Computed values

Mo(CO)6 adsorbed on a full inhibitor layer of benzenethiol (bound by PhSH → C6H5S* + ½ H2; 2.8 per nm²), less one molecule per cell, on TiN (100), bare (A = 1.78 nm² per cell) was studied in r2SCAN+rVV10 (remark: not checked against measurements; its electronic state is in doubt), where its molecular ΔE_ads (negative for binding) equals -0.98 eV. Within HSE06-D3(BJ)//r2SCAN+rVV10, tricarbonyl(2,3-dimethylbutadiene)ruthenium adsorbed on amorphous Si2N2O slab bearing NH2 (1.7 nm⁻²), OH (3.4 nm⁻²) and NH (3.4 nm⁻²) (A = 1.18 nm² per cell) (remark: not checked against measurements; one patch of a glass that a learned potential made; the slab has a lower form) is found to have a molecular ΔE_ads (negative for binding) of -0.88 eV. Within ωB97M-V//r2SCAN+rVV10, (cyclopentadienyl)trimethoxohafnium adsorbed on a full inhibitor layer of aniline (bound by aniline + OH* → C6H6N* + H2O; 4.2 per nm²) on amorphous HfO2 film surface with an areal OH density of 6.7/nm² (A = 1.19 nm² per cell) (remark: not checked against measurements; one patch of a glass that a learned potential made) is found to have a molecular ΔE_ads (negative for binding) of -0.82 eV. Tetrakis(dimethylamido)hafnium adsorbed on a full inhibitor layer of butanal (bound by butanal → C4H7O* + ½ H2; 6.1 per nm²) on bare Co(0001) (1.47 nm² cell) was studied in rev-vdW-DF2//r2SCAN+rVV10 (remark: not checked against measurements), where its molecular ΔE_ads (negative for binding) equals -0.51 eV. Within optB88-vdW//r2SCAN+rVV10, MoF6 adsorbed on a full inhibitor layer of ethanol (bound by EtOH → C2H5O* + ½ H2; 5.9 per nm²), less one molecule per cell, on bare molybdenum(110) (A = 1.54 nm² per cell) (remark: not checked against measurements; the inhibitors move aside, over an unknown barrier; the reference layer relaxed to a lower form) is found to have a molecular ΔE_ads (negative for binding) of -3.42 eV. MoCl5 adsorbed on a full inhibitor layer of pinacolborane (bound by HBpin + H* → BC6H12O2* + H2; 2.7 per nm²) on amorphous Al2O3 film surface with an areal OH density of 7.2/nm² (A = 1.11 nm² per cell) was studied in HSE06-D3(BJ)//r2SCAN+rVV10 (remark: not checked against measurements; one patch of a glass that a learned potential made; the slab has a lower form), where its molecular ΔE_ads (negative for binding) equals -0.79 eV. Within r2SCAN+rVV10, HfCl4 adsorbed on a full inhibitor layer of pinacolborane (bound by HBpin + H* → BC6H12O2* + H2; 1.7 per nm²), less one molecule per cell, on amorphous Si3N4 with 4.3 NH2 and 4.3 NH per nm² (1.16 nm² cell) (remark: not checked against measurements; one patch of a glass that a learned potential made; the slab has a lower form) is found to have a molecular ΔE_ads (negative for binding) of -2.05 eV. Within ωB97M-V//r2SCAN+rVV10, bis(ethylcyclopentadienyl)ruthenium adsorbed on a full inhibitor layer of (dimethylamino)dimethyl(octyl)silane (bound by SiMe2(nOct)(NMe2) + H* → SiC10H23* + C2H7N; 2.8 per nm²) on amorphous SiO2 film surface with an areal OH density of 4.1/nm² (A = 1.45 nm² per cell) (remark: not checked against measurements; one patch of a glass that a learned potential made; the slab has a lower form) is found to have a molecular ΔE_ads (negative for binding) of -1.26 eV. Within r2SCAN+rVV10, tetrakis(dimethylamido)hafnium adsorbed on a full inhibitor layer of aniline (bound by aniline → C6H6N* + ½ H2; 3.9 per nm²) on bare Cu(100) (1.01 nm² cell) (remark: not checked against measurements) is found to have a molecular ΔE_ads (negative for binding) of -0.80 eV. Within optB88-vdW//r2SCAN+rVV10, H2 adsorbed on hydroxylated monoclinic ZrO2(-111), with 4.5 bridging OH per nm², carrying the product of O-H* + Ru(cymene)(chd) → O-Ru(cymene)(chd·H)* (1.33 nm² cell) (remark: not checked against measurements) is found to have a molecular ΔE_ads (negative for binding) of -0.12 eV. Within optB88-vdW//r2SCAN+rVV10, bis(ethylcyclopentadienyl)ruthenium adsorbed on a full inhibitor layer of 1,3-diisopropylimidazol-2-ylidene (bound by IiPr → C9H15N2* + ½ H2; 1.9 per nm²) on bare ruthenium(0001) (A = 1.57 nm² per cell) (remark: not checked against measurements) is found to have a molecular ΔE_ads (negative for binding) of -0.89 eV. WF6 adsorbed on a full inhibitor layer of aniline (bound by aniline → C6H6N* + ½ H2; 2.7 per nm²) on bare tungsten(110) (A = 1.48 nm² per cell) was studied in rev-vdW-DF2//r2SCAN+rVV10 (remark: not checked against measurements; the adsorbed precursor is ionized, so this holds only at about one per cell), where its molecular ΔE_ads (negative for binding) equals -0.99 eV. Within HSE06-D3(BJ)//r2SCAN+rVV10, H2 adsorbed on wurtzite CoO(0001) with 5.7 bridging OH per nm² (a model of cobalt's native oxide), carrying the product of O-H* + Mo(NtBu)2(NMe2)2 → O-Mo(NtBu)2(NMe2)* + HNMe2 (1.40 nm² cell) (remark: not checked against measurements; the reference surface relaxed to a lower form) is found to have a molecular ΔE_ads (negative for binding) of -0.08 eV. Within rev-vdW-DF2//r2SCAN+rVV10, tetrakis(dimethylamido)hafnium adsorbed on a full inhibitor layer of butanethiol (bound by BuSH + NH2* → C4H9S* + NH3; 3.4 per nm²) on 2×1 reconstruction of Si(100) with one NH2 and one H coadsorbed on each dimer and NH2 at the same end of every dimer in a row (A = 1.18 nm² per cell) (remark: not checked against measurements) is found to have a molecular ΔE_ads (negative for binding) of -0.60 eV. Within rev-vdW-DF2//r2SCAN+rVV10, tricarbonyl(trimethylenemethane)ruthenium adsorbed on a full inhibitor layer of (dimethylamino)trimethylsilane (bound by SiMe3(NMe2) + H* → SiC3H9* + C2H7N; 2.3 per nm²), less one molecule per cell, on rutile SnO2(110) terminated by 4.7 terminal and 4.7 bridging OH groups per nm² (A = 1.29 nm² per cell) (remark: not checked against measurements; sensitive to the slab's thickness) is found to have a molecular ΔE_ads (negative for binding) of -0.59 eV. HfCl4 adsorbed on a full inhibitor layer of aniline (bound by aniline + OH* → C6H6N* + H2O; 3.3 per nm²), less one molecule per cell, on hydroxylated hexagonal La2O3(0001) (10.0 OH/nm²) (A = 1.20 nm² per cell) was studied in rev-vdW-DF2//r2SCAN+rVV10 (remark: not checked against measurements; the slab has a lower form; the surface has many forms, and lower ones may exist), where its molecular ΔE_ads (negative for binding) equals -1.47 eV. Within r2SCAN+rVV10, MoO2Br2 adsorbed on clean c-TaN(100), distorted (A = 1.54 nm² per cell) (remark: not checked against measurements; the ideal slab's distortion is peculiar to this cell) is found to have a molecular ΔE_ads (negative for binding) of -6.75 eV. MoF6 adsorbed on H-passivated Ge(100)-2×1 with each dimer atom bonded to one H (A = 1.28 nm² per cell) was studied in rev-vdW-DF2//r2SCAN+rVV10 (remark: not checked against measurements; an electron probably moves on adsorption), where its molecular ΔE_ads (negative for binding) equals -0.64 eV. Tetrakis(dimethylamido)hafnium adsorbed on GaN(0001), with OH on three in four of the top Ga atoms and H2O on the rest (1.05 nm² cell) was studied in HSE06-D3(BJ)//r2SCAN+rVV10 (remark: not checked against measurements; a lower, reacted state exists; the polar slab has an unscreened field; the slab has a lower form), where its molecular ΔE_ads (negative for binding) equals -1.00 eV. Within r2SCAN+rVV10, H2O adsorbed on a full inhibitor layer of butylphosphonic acid (bound by BuPO3H2 → PC4H10O3* + ½ H2; 4.8 per nm²) on bare platinum(111) (A = 1.67 nm² per cell) (remark: this method missed its lab check on layers' densities and losses) is found to have a molecular ΔE_ads (negative for binding) of -0.40 eV.